LDA run on MnNi2Cu in Cmmm, No. 65, +0.5% axial strain in the [100] direction finished: longest center-to-vertex distance in the Mn coordination polyhedron = 2.502 angstrom, average transverse strain = -0.158 %
PET-OMAD-S (machine-learned potential) run on Ga2Al2NP3 in Pm, +1.5% shear strain between [010] and [001] finished: elastic strain energy = 0.659 meV atom⁻¹, shearing stress (τ) = 0.768 GPa